formula & method & remark & hole injection barrier [eV] \\
\hline
Ni$_3$Bi/ZrO$_2$ & r2SCAN with HSE06 band edges & a learned potential made the glass; doubtful & 3.692 \\